isolated Al_ad on Pt(111) (biaxial tension, ε = 3%) was studied in DFT-PBEsol (remark: the same calculation in r2SCAN+rVV10 missed its lab check on metal adatoms), where its adsorption energy from the free atom (negative if bound) equals -5.392 eV.

Within optB88-vdW//rev-vdW-DF2, the reaction cyclo[CH2CH2CH2CHCH2CH2CHCH]* → cod* + H* on Al/Cu-terminated θ-CuAl2(101) (cod: 1,5-cyclooctadiene) (remark: not checked against measurements) is found to have a reaction energy (each species adsorbed separately) of 0.60 eV.

A surface N atom (bonded to 3 H and Si; donating an H bond to Cl, donating an H bond to N; level with the adsorbate-free surface's top heavy atom) beside reacted HCl (split into Cl (with no bond to the surface) and H (on N)) on NH2-functionalized α-cristobalite SiO2(101) (4.9 groups/nm²) (adsorbed at an areal density of 0.61/nm²) was studied in HSE06 ΔSCF on r2SCAN+rVV10 geometries (remark: its lab check passed, but had no case like this; one of several forms of this termination; the surface is metastable, as it has a lower form; other products may be lower), where its core-level N 1s binding energy (from the vacuum level of the adsorbate-free surface, calibrated to one measured line) equals 405.20 eV.

Within RPBE//r2SCAN+rVV10, the reaction AlMe3 → AlMe2* + Me* (dissociative adsorption) on bare rutile TiO2(110) (1.15 nm² cell) (remark: r2SCAN+rVV10 missed its lab check on barriers; a barrierless path may exist; sensitive to the slab's thickness) is found to have an activation barrier (from the adsorbed state) of 0.58 eV and a transition-state energy (relative to the separated reactants) of 0.52 eV.

Within DD-r2SCAN, an As-on-O substitution in bixbyite diindium trioxide (total spin moment of 1 μB in the +4 charge state and 0 μB in the +3 charge state) (remark: it has rearranged away from the named sites; one charge is never the lowest (negative U); the host also self-traps holes; such values missed their lab check) is found to have an emission width at 0 K (hole capture at charge +3) of 0.39 eV.

Within optB86b-vdW on r2SCAN geometries, vacancy-mediated Sc diffusion in elemental tantalum (space group Im-3m) (substituting for Ta, as a complex with a vacant Ta site) (remark: the same calculation in r2SCAN missed its lab check on differences between solutes) is found to have an activation energy of diffusion with equilibrium vacancies of 3.46 eV and an activation energy of diffusion at a fixed vacancy concentration of 0.27 eV.

Within TASK, interstitial O near the SiO2/Si0.75Ge0.25(001) interface, with the Si0.75Ge0.25 strained to Si (1.7 Å into Si0.75Ge0.25 from interface 1, Si coordination 3 (charge +2) and 2 (charge 0)) (remark: one site in one model; its rebonding leaves an atom further out short of a bond; the same calculation in HSE06 missed its lab check) is found to have an effective correlation energy U (charge +1) of -1.54 eV.

A Zn atom (bonded to 4 O at 1.86 to 2.48 Å) in a-InZnO (In:Zn = 1:3) (quenched structure 7, no defects) was studied in HSE06 on r2SCAN geometries (remark: such values missed their lab check; a learned potential made the glass), where its quadrupole coupling C_Q of ⁶⁷Zn equals 40.1 MHz.

The reaction SiH2Cl2(g) + H* → SiH2Cl* + HCl(g) (exchange with a surface group; the molecule's Cl atom bonds to the surface group's H atom, and the rest of the molecule stays on the surface) at a surface In atom on H-covered InN(0001) surface (3/4 ML H, 1.30 nm² supercell) was studied in HSE06-D3(BJ)//r2SCAN+rVV10 (remark: not checked against measurements), where its adsorption energy before reaction (negative if bound) equals -0.79 eV.

A Zn atom (bonded to 4 O; 3.57 Å from the defect) at interstitial H (charge -1; as H on metal; nearest metals Zn at 1.7 Å, In at 1.9 Å, Zn at 2.7 Å, Zn at 2.8 Å and Zn at 3.0 Å) in a-InZnO (In:Zn = 1:5) was studied in HSE06 on r2SCAN geometries (remark: such values missed their lab check; a learned potential made the glass; usually not the lowest form at this charge; includes a lasting rearrangement of the glass), where its quadrupole coupling C_Q of ⁶⁷Zn equals 31.4 MHz.

gaseous Mo(CO)(CNMe) (name: carbonyl(methyl isocyanide)molybdenum) was studied in binary-encounter-Bethe (BEB) theory on G0W0 levels//ωB97X-D3(BJ) (remark: not checked against measurements; a ground state's spin is unsure), where its total electron-impact ionization cross section at 8 eV equals 0.813 Å², its total electron-impact ionization cross section at 10 eV equals 2.28 Å², its total electron-impact ionization cross section at 12 eV equals 3.56 Å², its total electron-impact ionization cross section at 15 eV equals 5.78 Å², its total electron-impact ionization cross section at 20 eV equals 9.57 Å² and its total electron-impact ionization cross section at 30 eV equals 14.4 Å².

An O atom (bonded to 4 In; 3.40 Å from the defect) at two interstitial H from a split H2 (charge 0; as one H on metal and a hydroxyl; the metals nearest to either H are In at 1.8 Å, Zn at 2.3 Å, In at 2.6 Å, In at 2.8 Å and In at 3.2 Å) in amorphous In-Zn oxide (In:Zn = 5:1) was studied in HSE06 on r2SCAN geometries (remark: such values missed their lab check; a learned potential made the glass), where its quadrupole coupling C_Q of ¹⁷O equals 2.60 MHz.